Simulation summary

compound; space group; system; method; remark; result
hydroxylated α-cristobalite SiO2(101) (single silanols, 4.9 OH/nm²); -; "reaction O-BBr2* + H2O → O-BBr(OH)* + HBr (co-reactant's ligand exchange; following O-H* + BBr3 → O-BBr2* + HBr; the grafted B is bonded to one O of the surface), periodic cell with a 1.63 nm² cross section"; r2SCAN+rVV10; not checked against measurements; "energy change on reactant adsorption (adsorbed minus separated) -1.17 eV; net energy change from isolated reactants to isolated products -0.61 eV; E(separated products) − E(separated reactants) at the best site found -0.77 eV; energy of the adsorbed products relative to the separated reactants, prior to desorption -1.01 eV; energy of desorption of the volatile reaction product 0.40 eV"
monoclinic HfO2; P21/c; Ba on Hf's site next to a vacancy of O, in its lowest form at each charge; DFT-HSE06; not checked against measurements; "ΔE_form at ε_vol = -1.5% (hydrostatic), q = -2, E_F at VBM 270 meV; ΔE_form at ε_vol = +1.5% (hydrostatic), q = -2, E_F at VBM -267 meV; strain-induced shift in formation energy under -2% in-plane biaxial strain on (001), q = -2, E_F = E_VBM 771 meV; strain-induced shift in formation energy under +2% in-plane biaxial strain on (001), q = -2, E_F = E_VBM -698 meV; strain-induced shift in formation energy for charge state q = -2 with E_F at the valence band maximum, uniaxial stress along [100], ε = -1% 133 meV; strain-induced shift in formation energy for charge state q = -2 with E_F at the valence band maximum, uniaxial stress along [100], ε = +1% -150 meV"